Calculated properties

Compound	Case	Method	Remark	Intrinsic coercive field from the path's steepest slope (forward) [MV/cm]	Intrinsic coercive field from the path's steepest slope (backward) [MV/cm]
Ge- and Sn-codoped o-ZrO2 (Pca2₁), Ge at 3.12% and Sn at 3.12% of the cation sublattice	0 GPa, one Zr30GeSnO64 quasirandom supercell, spatially uniform +P to −P switching, tetragonal pathway	DFT (LDA)	the same calculation in r2SCAN+rVV10 missed its lab check; real films switch at far lower fields	10.2	9.3
Pca2₁ ZrO2 with 3.12% Y on cation sites and 1.56% H on anion sites	stress-free, one SQS (Zr31YO63H), homogeneous switching, polar layers become spacers and spacers become polar	r2SCAN+rVV10	this method missed its lab check; real films switch at far lower fields	9.6	9.4
hexagonal wurtzite Al0.67Sc0.33N with 4.17% anion-site P doping	zero pressure, single Al32Sc16P2N46 SQS realization, uniform (no nucleation or domain walls) switching through the layered hexagonal structure	DFT-PBEsol	the same calculation in r2SCAN+rVV10 missed its lab check; real films switch at far lower fields	20.7	22.7
polar orthorhombic (Pca21) Hf0.5Zr0.5O2 with Ce on 12.5% of the cation sites	(001) film at 0% biaxial strain, one quasi-random Hf14Zr14Ce4O64 cell, uniform polarization reversal through the tetragonal structure	DFT-r2SCAN	the same calculation in r2SCAN+rVV10 missed its lab check; real films switch at far lower fields	10.0	9.7
polar orthorhombic (Pca21) Hf0.5Zr0.5O2 with Y on 3.12% of the cation sites and F on 1.56% of the anion sites	stress-free, one quasi-random Zr16Hf15YO63F cell, uniform polarization reversal through the tetragonal structure	DFT-PBEsol	the same calculation in r2SCAN+rVV10 missed its lab check; real films switch at far lower fields	12.9	13.3
ZrO2 (polar orthorhombic Pca2₁) doped with La on 6.25% of the cation sublattice and charge-balanced by vacancies on 1.56% of O sites	(111) thin film, in-plane biaxial strain -1%, one Zr30La2O63 quasirandom supercell, homogeneous ferroelectric switching along the polar/spacer layer-exchange path	DFT-r2SCAN	the same calculation in r2SCAN+rVV10 missed its lab check; real films switch at far lower fields	6.2	3.1
HfO2 (polar orthorhombic Pca2₁) doped with Sc on 6.25% of the cation sublattice and charge-balanced by vacancies on 1.56% of O sites	(001)-oriented film at +2% epitaxial strain, biaxial, one Hf30Sc2O63 special quasirandom structure, uniform switching through the Pbcm phase, oxygen ions passing through the cation planes	DFT-r2SCAN	the same calculation in r2SCAN+rVV10 missed its lab check; real films switch at far lower fields	18.6	18.4
polar orthorhombic (Pca21) ZrO2 with In on 6.25% of the cation sites and compensating vacancies on 1.56% of the O sites	(111) film at 0% biaxial strain, one quasi-random Zr30In2O63 cell, uniform polarization reversal with the polar and spacer layers swapping roles	DFT-PBEsol	the same calculation in r2SCAN+rVV10 missed its lab check; real films switch at far lower fields	8.2	7.5
polar orthorhombic (Pca21) ZrO2 with S on 3.12% of the anion sites	stress-free conditions, Zr32O62S2 computational cell, concerted polarization reversal of the whole cell via the tetragonal state	DFT-r2SCAN	the same calculation in r2SCAN+rVV10 missed its lab check; the tetragonal structure is distorted; real films switch at far lower fields	14.6	16.9
La- and W-codoped o-ZrO2 (Pca2₁), La at 6.25% and W at 3.12% of the cation sublattice	cell relaxed to zero stress, single Zr29La2WO64 SQS, all units switched together through Pbcm, oxygen penetrating the cation planes	r2SCAN+rVV10	this method missed its lab check; real films switch at far lower fields	13.6	13.4
Si-doped wurtzite AlN with Si on 6.25% of cation sites and charge-compensating vacancies on 2.08% of cation sites	film orientation (0001), biaxial strain +2%, one Al44Si3N48 SQS, switching path: uniform, via layered hexagonal	DFT-PBEsol	the same calculation in r2SCAN+rVV10 missed its lab check; real films switch at far lower fields	24.8	24.9
wurtzite Al0.75Sc0.25N with O on 6.25% of the anion sites and compensating vacancies on 2.08% of the cation sites	(0001) film at +2% biaxial strain, one quasi-random Al35Sc12N45O3 cell, uniform polarization reversal through the layered hexagonal structure	DFT-PBEsol	the same calculation in r2SCAN+rVV10 missed its lab check; real films switch at far lower fields	15.6	14.3
polar orthorhombic (Pca21) Hf0.5Zr0.5O2 with Lu on 6.25% of the cation sites and compensating vacancies on 1.56% of the O sites	(111) film at -2% biaxial strain, one quasi-random Hf15Zr15Lu2O63 cell, uniform polarization reversal with oxygen crossing the cation planes, through Pbcm	DFT-PBEsol	the same calculation in r2SCAN+rVV10 missed its lab check; real films switch at far lower fields	16.6	15.1
polar orthorhombic (Pca21) ZrO2 with Ca on 6.25% of the cation sites and W on 6.25% of the cation sites	stress-free, one quasi-random Zr28Ca2W2O64 cell, uniform polarization reversal with the polar and spacer layers swapping roles	DFT (LDA)	the same calculation in r2SCAN+rVV10 missed its lab check; real films switch at far lower fields	7.6	9.6
noncentrosymmetric orthorhombic Pca2₁ polymorph of Hf0.5Zr0.5O2	(101)-oriented film at +3% epitaxial strain, biaxial, one Hf16Zr16O64 special quasirandom structure, uniform switching through the Pbcm phase, oxygen ions passing through the cation planes	DFT (LDA)	the same calculation in r2SCAN+rVV10 missed its lab check; real films switch at far lower fields	19.0	18.9
Pca2₁ Hf0.25Zr0.75O2 with 3.12% Si on the cation sites	cell relaxed to zero stress, single Zr24Hf7SiO64 SQS, all units switched together through Pbcm, oxygen penetrating the cation planes	DFT (LDA)	the same calculation in r2SCAN+rVV10 missed its lab check; real films switch at far lower fields	18.1	18.3
Y- and V-codoped o-HfO2 (Pca2₁), Y at 3.12% and V at 3.12% of the cation sublattice	0 GPa, one Hf30YVO64 quasirandom supercell, spatially uniform +P to −P switching, tetragonal pathway	DFT-PBEsol	the same calculation in r2SCAN+rVV10 missed its lab check; the tetragonal structure is distorted; real films switch at far lower fields	17.8	14.2
HfO2 (polar orthorhombic Pca2₁) doped with Sr on 6.25% of the cation sublattice and charge-balanced by vacancies on 3.12% of O sites	(001)-oriented film at +2% epitaxial strain, biaxial, one Hf30Sr2O62 special quasirandom structure, uniform switching through the Pbcm phase, oxygen ions passing through the cation planes	r2SCAN+rVV10	this method missed its lab check; real films switch at far lower fields	17.3	17.4
wurtzite ZnO with Ca on 25% of the cation sites	(0001) film at +2% biaxial strain, one quasi-random Zn36Ca12O48 cell, uniform polarization reversal through the layered hexagonal structure	DFT-r2SCAN	the same calculation in r2SCAN+rVV10 missed its lab check; real films switch at far lower fields	14.5	13.9
Pca2₁ Hf0.25Zr0.75O2 with 6.25% Si on the cation sites	stress-free, one SQS (Zr23Hf7Si2O64), homogeneous switching, polar layers become spacers and spacers become polar	DFT (LDA)	the same calculation in r2SCAN+rVV10 missed its lab check; a more distorted form of the stress-free polar phase is lower; real films switch at far lower fields	6.8	10.3
ZrO2 (polar orthorhombic Pca2₁) doped with Be on 3.12% of the cation sublattice and charge-balanced by vacancies on 1.56% of O sites	(001)-oriented film at 0% epitaxial strain, biaxial, one Zr31BeO63 special quasirandom structure, uniform switching through the Pbcm phase, oxygen ions passing through the cation planes	r2SCAN+rVV10	this method missed its lab check; real films switch at far lower fields	22.5	12.9
wurtzite GaN with Be on 12.5% of the cation sites and Ge on 12.5% of the cation sites	stress-free, one quasi-random Ga36Be6Ge6N48 cell, uniform polarization reversal through the layered hexagonal structure	r2SCAN+rVV10	this method missed its lab check; real films switch at far lower fields	36.5	37.0
wurtzite ZnO with Ga on 8.33% of the cation sites and compensating vacancies on 4.17% of the cation sites	stress-free, one quasi-random Zn42Ga4O48 cell, uniform polarization reversal through the layered hexagonal structure	DFT-r2SCAN	the same calculation in r2SCAN+rVV10 missed its lab check; real films switch at far lower fields	16.9	15.6
polar orthorhombic (Pca21) Hf0.5Zr0.5O2 with Gd on 12.5% of the cation sites and compensating vacancies on 3.12% of the O sites	(111) film at +2% biaxial strain, one quasi-random Hf14Zr14Gd4O62 cell, uniform polarization reversal with oxygen crossing the cation planes, through Pbcm	r2SCAN+rVV10	this method missed its lab check; the polar phase is strongly distorted; real films switch at far lower fields	21.8	31.0
polar orthorhombic (Pca21) Hf0.5Zr0.5O2 with Ba on 6.25% of the cation sites and Ta on 12.5% of the cation sites	stress-free, one quasi-random Hf13Zr13Ta4Ba2O64 cell, uniform polarization reversal with oxygen crossing the cation planes, through Pbcm	DFT-r2SCAN	the same calculation in r2SCAN+rVV10 missed its lab check; real films switch at far lower fields	13.3	16.1
Pca2₁ Hf0.5Zr0.5O2 with 3.12% La on cation sites and 1.56% H on anion sites	0 GPa, one Zr16Hf15LaO63H quasirandom supercell, spatially uniform +P to −P switching, tetragonal pathway	DFT-r2SCAN	the same calculation in r2SCAN+rVV10 missed its lab check; real films switch at far lower fields	13.3	12.3
polar orthorhombic (Pca21) Hf0.5Zr0.5O2 with Sr on 3.12% of the cation sites and compensating vacancies on 1.56% of the O sites	(001) film at 0% biaxial strain, one quasi-random Zr16Hf15SrO63 cell, uniform polarization reversal through the tetragonal structure	r2SCAN+rVV10	this method missed its lab check; real films switch at far lower fields	11.7	8.0
polar orthorhombic (Pca21) ZrO2 with Sc on 12.5% of the cation sites and Mo on 6.25% of the cation sites	stress-free, one quasi-random Zr26Sc4Mo2O64 cell, uniform polarization reversal with oxygen crossing the cation planes, through Pbcm	DFT-PBEsol	the same calculation in r2SCAN+rVV10 missed its lab check; real films switch at far lower fields	15.2	15.3
w-AlN with Mg at 6.25% of the metal sites and charge-balancing vacancies at 2.08% of the N sites	zero pressure, single Al45Mg3N47 SQS realization, uniform (no nucleation or domain walls) switching through the layered hexagonal structure	r2SCAN+rVV10	this method missed its lab check; real films switch at far lower fields	26.7	26.4